Calculated properties

RPBE//rev-vdW-DF2 predicts that CH3CH2CH2CH2 adsorbed on the Si-terminated Mo3Si(110) surface (remark: the same calculation in rev-vdW-DF2 missed its lab check) has a formation energy (against CH4(g) and H2(g)) of 3.00 eV.

r²SCAN+rVV10//rev-vdW-DF2 gives dissociation of adsorbed MoOCl4 into MoCl4* and O* on Si-terminated t-MoSi2(112) (tetragonal) (remark: this method puts whole depositions too far uphill; the surface itself rearranges) a reaction energy (each species adsorbed separately) of -0.48 eV.

rev-vdW-DF2 predicts that C2* → 2 C* on the Ru(0001) surface (remark: this method missed its lab check) has an activation barrier from the adsorbed reactant of 1.15 eV.

transition-state theory on HSE06-D3(BJ)//r²SCAN+rVV10 predicts that the reaction AsH3(g) → AsH2* + H* (dissociative adsorption) at the two atoms of one dimer (bare Si and bare Si) on clean Si(001)-(2×1) with a single subsurface C dopant atom just under the site (2.36 nm² supercell) (remark: r2SCAN+rVV10 missed its lab check on barriers) has a log10 of the rate of crossing the barrier in s⁻¹ (from the gas at 1 Torr, per free site, 1000 °C) of 4.5, a log10 of the rate constant of crossing the barrier in s⁻¹ (from the adsorbed state, 400 °C) of 9.1, a log10 of the rate constant of crossing the barrier in s⁻¹ (from the adsorbed state, 600 °C) of 9.9, a log10 of the rate constant of crossing the barrier in s⁻¹ (from the adsorbed state, 800 °C) of 10.4 and a log10 of the rate constant of crossing the barrier in s⁻¹ (from the adsorbed state, 1000 °C) of 10.7.

scalar-relativistic ωB97M-V predicts that an isolated neutral Li–Ne atom pair (lowest-lying state found, measured from the free-atom dissociation limit) (remark: not checked against measurements) has an interaction energy (2 Å apart) of 0.229 eV, an interaction energy (2.2 Å apart) of 0.174 eV, an interaction energy (2.4 Å apart) of 0.135 eV, an interaction energy (2.6 Å apart) of 0.103 eV and an interaction energy (2.8 Å apart) of 0.076 eV.

harmonic transition-state theory on r²SCAN+rVV10//rev-vdW-DF2 gives the reaction Rh(acac)(CO)2* → Rh(CH3C(O)CHC(CH2)O)(CO)2* + H* on Rh(111) precovered with 10.2 H per nm² (1.57 nm² cell, acac: acetylacetonate) (remark: the same calculation in rev-vdW-DF2 missed its lab check on clean surfaces' barriers; the slab's lower magnetic state isn't used; may be too fast, as any rise to the separated fragments isn't counted) a log10 of the forward rate constant in s⁻¹ (200 °C) of 10.1, a log10 of the forward rate constant in s⁻¹ (300 °C) of 10.5, a log10 of the forward rate constant in s⁻¹ (400 °C) of 10.8 and a log10 of the reaction probability per collision from the gas (300 °C, if the layer doesn't block it) of 0.0.

PBEsol + Kubo-Greenwood gives a random distribution of interstitial carbon in RhAl in Pm-3m (2.8 defects per 100 lattice sites, static lattice, directionally averaged) (remark: not checked against measurements; a cell changed shape, which a film might not allow) a residual resistivity of 42.1 μΩ cm and a residual resistivity per defect concentration of 15 μΩ cm per % of sites.

r²SCAN+rVV10 gives the band of the bend of CH bonded to two C and Hf (mixed with the rock of CH3 bonded to N; the 3rd highest in wavenumber of 6 such; 2 modes per cell) at the reacting site after the step O-H* + HfCp(NMe2)3 → O-Hf(C5H5)(NMe2)2* + HNMe2 on α-cristobalite SiO2(101) with 4.9 single silanols per nm² (1.6 nm² cell) (remark: such values missed their lab check in r2SCAN+rVV10; the product may have lower forms) a harmonic wavenumber (intensity-weighted mean) of 1086 cm-1.

ωB97M-V//ωB97X-D3(BJ) predicts that gaseous TaEtCl2 (name: dichloro(ethyl)tantalum) (remark: the singlet is spin-contaminated, so the true gap may differ much; a ground state's spin is unsure) has an electronic energy of the singlet relative to the triplet of -0.01 eV.

DFT-r2SCAN predicts that ordered S-for-N substitution (1 per 8 N sites) in AlN in P6_3mc (wurtzite-type, uncharged Al8N7S cell in space group P3m1, under pure shear stress along [-12-10] on (10-10), remaining stresses relaxed) (remark: run without spin, though a magnetic state lies lower at the highest stress) has a volume change (at 1.4% shear strain) of 0.0 %, a volume change (at 3.5% shear strain) of 0.0 %, a volume change (at 7% shear strain) of -0.1 %, a volume change (at 10.5% shear strain) of -0.2 %, a volume change (at 14% shear strain) of -0.4 % and a volume change (at 17.5% shear strain) of -0.8 %.

collision theory for hard spheres 5 Å across gives the gas-phase insertion MoO2I2 + SiH2 → MoO2(SiH2I)I (remark: not checked against measurements; no saddle was found, and the real rate may be far lower; one step's saddle wasn't found in DFT; may be far slower at low pressure) a log10 of an upper bound on the rate constant in cm³ molecule⁻¹ s⁻¹ (100 °C, high-pressure limit) of -9.4, a log10 of an upper bound on the rate constant in cm³ molecule⁻¹ s⁻¹ (200 °C, high-pressure limit) of -9.3, a log10 of an upper bound on the rate constant in cm³ molecule⁻¹ s⁻¹ (300 °C, high-pressure limit) of -9.3 and a log10 of an upper bound on the rate constant in cm³ molecule⁻¹ s⁻¹ (400 °C, high-pressure limit) of -9.3.

ωB97M-V/SMD//B3LYP-D4 gives the first intermediate in the aqueous oxidation of the Ge-Ge bond of GeF3-GeH3 (a cluster model of germanium) by HO2⁻ (3 further explicit waters, etchant at 1 mol/L, multistep oxidation; at this point: adduct) a Ge-Ge Wiberg bond order (bond to the leaving group) of 0.90, an intrinsic atomic orbital charge on the central Ge of 1.44 e, an intrinsic atomic orbital charge on the leaving Ge of 0.25 e and a Ge-O Wiberg bond order (new bond) of 0.67.

r²SCAN-D4//ωB97X-D3(BJ) gives the ligand-exchange pathway from MoF6 + SiH2Cl2 to MoClF5 + SiH2ClF in the gas phase (remark: not checked against measurements) a reaction enthalpy at 298 K of -16.4 kJ/mol.

DFT-r2SCAN predicts that an O atom (bonded to 2 Ga and 1 Zn; 3.44 Å from the defect) at an O vacancy (charge +2; the missing O was bonded to 1 In, 1 Ga and 1 Zn; nearest metals Ga at 2.0 Å, Zn at 2.1 Å, In at 2.3 Å, Ga at 2.6 Å and Ga at 3.3 Å) in low-density a-InGaZnO4 model with ρ = 5.53 g·cm⁻³ (remark: not checked against measurements; a learned potential made the glass; includes a lasting rearrangement of the glass; without the cell's charged background, about 0.2 eV higher per unit of positive charge; with the core hole its sign may differ) has an initial-state O 1s binding-energy shift (relative to its element's mean in the defect-free film) of 0.25 eV and an initial-state O 1s binding-energy shift (relative to the same atom without the defect) of -0.13 eV.

B2GP-PLYP-D3(BJ)//ωB97X-D3(BJ) predicts that gaseous Ni(CO)2(PF3) (name: dicarbonyl(trifluorophosphine)nickel) (remark: not checked against measurements) has an adiabatic electron affinity of 1.33 eV and an anion vertical detachment energy of 1.55 eV.

DLPNO-CCSD(T)/CBS//B3LYP-D4 plus ωB97M-V/SMD solvation gives the aqueous cleavage of the B-O bond of B(OH)2-OPO(OH)2 (a cluster model of borophosphosilicate glass) by water (model with 3 extra explicit waters, reacting associatively in pure water) (remark: this method missed its lab check) a Gibbs energy of the reactant complex relative to the separated reactants (25 °C) of -7.4 kJ/mol, a Gibbs energy of the first transition state relative to the separated reactants (B-O forms, 25 °C) of 15.2 kJ/mol, a Gibbs energy of the first intermediate relative to the separated reactants (adduct, 25 °C) of 8.3 kJ/mol, a Gibbs energy of the second intermediate relative to the separated reactants (adduct, 25 °C) of 13.5 kJ/mol, a Gibbs energy of the third transition state relative to the separated reactants (B-O breaks, 25 °C) of 15.0 kJ/mol and a Gibbs energy of the product complex relative to the separated reactants (25 °C) of -22.8 kJ/mol.

HISS gives a Co_i center in monoclinic HfO2 in P2_1/c (spin state with total moment 0 μB for defect charge -1 and 1 μB for defect charge -2) (remark: a lower electronic state was found; one charge is never the lowest (negative U); one vibration describes it poorly; such values missed their lab check) a Huang Rhys factor (charge -1, from the geometry of charge -2) of 74, an effective phonon energy (charge -1, along the -1/-2 configuration coordinate) of 39 meV and an effective phonon energy (charge -2, along the -1/-2 configuration coordinate) of 26 meV.

r²SCAN+rVV10 gives monoclinic HfO2 (P21/c) alloyed with Ce at 6.25% of the metal sites (coherent with the (111) plane of the polar phase at -2% biaxial strain, in its own most stable orientation, one SQS supercell (Hf30Ce2O64)) (remark: not checked against measurements; the monoclinic phase is strongly distorted) an energy relative to the polar Pca21 film of 17.5 meV per formula unit.

r²SCAN + T-matrix and Boltzmann transport predicts that a Ti_Mg center in MgO (q = +2, defect density 1×10²⁰ cm⁻³, without phonon-carrier scattering) (remark: this method missed its lab check on dopants that give free carriers; the defect's scattering is probably a little low) has a lattice thermal conductivity at 200 K of 68.4 W/(m K), a lattice thermal conductivity at 400 K of 33.3 W/(m K) and a lattice thermal conductivity at 600 K of 21.7 W/(m K).

rev-vdW-DF2 gives an ordered monolayer of the carboxylic acid C19H38O2 (R-COOH → RCOO* + H*, R = octadecyl, H* on a surface anion) on anatase-type TiO2 with a clean exposed (101) plane (Γ = 2.58 molecules nm⁻², 1/cell) (remark: not checked against measurements) a reaction energy per molecule (from the uncoated surface and the gas, negative if favourable) of -2.68 eV and a reaction energy per area (from the uncoated surface and the gas, negative if favourable) of -6.9 eV/nm².

HSE06 on r²SCAN geometries predicts that an In atom (bonded to 5 O at 2.05 to 2.23 Å) in amorphous mixed oxide of indium, gallium and zinc in the atomic proportions 1:1:4 (defect-free, melt-quenched sample 3) (remark: such values missed their lab check, which had only other elements; a learned potential made the glass; the sign means little, as η is near 1) has a quadrupole coupling C_Q of ¹¹⁵In of 261 MHz.

DFT-r2SCAN gives a Zn_Al center in theta-CuAl2 in I4/mcm (remark: not checked against measurements) a relaxation volume of -0.9 Å³, a slope of the formation energy with tensile biaxial strain in the (001) plane of -15 meV/% and a slope of the formation energy with tensile strain under uniaxial stress along [100] of -5 meV/%.

DFT-HSE06 gives Au on Si's site next to C on Si's site in diamond cubic Si in Fd-3m (charge 0, spin 1/2, about Cs symmetry, nucleus: Si with 3 Si at 2.35 Å and 1 Au at 2.52 Å, with the most spin) a net spin on the atom (in its Voronoi cell) of 0.280 electrons, a net s spin on the atom (in its PAW sphere) of 0.022 electrons and a net p spin on the atom (in its PAW sphere) of 0.105 electrons.

transition-state theory on rev-vdW-DF2//r²SCAN+rVV10 predicts that the reaction N-H* + Hf(NMe2)4 → N-Hf(NMe2)3* + HNMe2 (Hf(NMe2)4 = tetrakis(dimethylamido)hafnium) on a-Si2N2O with NH2, OH and NH surface densities of 1.7, 3.4 and 3.4 nm⁻² (1.18 nm² periodic slab, gas held at 10 Pa) (remark: this method missed its lab check on sticking probabilities; crowded by its periodic images; its edge-sharing tetrahedra may be unusually reactive; one patch of a glass that a learned potential made; the adsorbed molecule has a nearly broken bond; the saddle may be that of another motion; the slab has a lower form; with estimated vibrations) has a log10 of the rate constant of the reaction from the adsorbed state in s⁻¹ (250 °C) of 7.8.

rev-vdW-DF2 gives CH2CHC bound to the Si-terminated (210) face of HfSi (unit cell with b < c < a) a net Bader charge on the adsorbate of -1.59 e, a work function change on adsorption (one adsorbate per 1.07 nm²) of -0.02 eV and a highest harmonic wavenumber of the adsorbate of 3121 cm-1.

DD-PBE0 + transition-state theory with r²SCAN prefactors predicts that interstitial H in amorphous In-Ga-Zn-O with an In:Ga:Zn atomic ratio of 2:3:1 (model 5 (174 atoms/cell)) (remark: a learned potential made the glass; the activation energy is too high, to judge by measurements) has an activation energy of the defect's diffusivity (charge +1, 100 to 400 °C) of 1.58 eV and a log10 of the diffusivity's Arrhenius prefactor in cm²/s (charge +1, 100 to 400 °C) of -1.1.

r²SCAN+rVV10 gives wurtzite ZnO with 33.3% Mg on the cation sublattice ((0001) film with εxx = εyy = +3% in the film plane, one Zn32Mg16O48 SQS supercell, all dipoles reversed together via the layered hexagonal structure) (remark: not checked against measurements) a switching barrier of 54.7 meV per formula unit and an energy of the reversed state relative to the start, with the dopants left in place of -0.1 meV per formula unit.

scalar-relativistic Hartree-Fock predicts that an isolated neutral S–W atom pair (lowest-lying state found, measured from the free-atom dissociation limit) (remark: not checked against measurements) has an interaction energy (0.25 Å apart) of 10919.4 eV, an interaction energy (0.3 Å apart) of 6957.4 eV, an interaction energy (0.35 Å apart) of 4653.9 eV, an interaction energy (0.4 Å apart) of 3228.9 eV, an interaction energy (0.45 Å apart) of 2280.8 eV and an interaction energy (0.5 Å apart) of 1636.3 eV.

ωB97M-V/SMD//B3LYP-D4 with 12 explicit outer waters predicts that [Ru(OH)(H2O)5]2+ in water (geometry: octahedral, multiplicity: 2) has a mean total intrinsic atomic orbital charge on the outer waters of 0.67 e.

r²SCAN+rVV10 gives a substrate-free Hf0.5Zr0.5O2 film 6 cation layers thick, cut parallel to the (010) plane of the monoclinic P21/c crystal (interleaved Hf and Zr planes, top and bottom surfaces each with 2 NH3 adsorbed per 27 Å² cell) (remark: not checked against measurements; sensitive to the arrangement of H) a mean cation Bader charge in cation layer 1 (counted from the face with the higher vacuum level) of 2.62 e, a mean cation Bader charge in cation layer 2 (counted from the face with the higher vacuum level) of 2.66 e, a mean cation Bader charge in cation layer 3 (counted from the face with the higher vacuum level) of 2.66 e, a mean cation Bader charge in cation layer 4 (counted from the face with the higher vacuum level) of 2.66 e, a mean cation Bader charge in cation layer 5 (counted from the face with the higher vacuum level) of 2.66 e and a mean cation Bader charge in cation layer 6 (counted from the face with the higher vacuum level) of 2.62 e.

ωB97M-V//ωB97X-D3(BJ) gives the H⁻ + HfHCl dissociation channel of isolated HfH2Cl⁻ (remark: not checked against measurements; spin-contaminated) a dissociation energy at 0 K of 3.11 eV.

HSE06 (partly with r²SCAN force constants) + T-matrix and Boltzmann transport predicts that a H_O center in bromellite (BeO) (defect charge -1, off-center H resembling an interstitial next to a vacancy, scattering by free carriers excluded, mean over crystal directions) (remark: the same calculation in r2SCAN missed its lab check on dopants that give free carriers; the defect's scattering is probably a little low) has a threshold defect concentration (lowering the lattice thermal conductivity at 300 K by 10%) of 6.4e+18 cm⁻³ and a threshold defect concentration (lowering the lattice thermal conductivity at 300 K by 50%) of 7.3e+19 cm⁻³.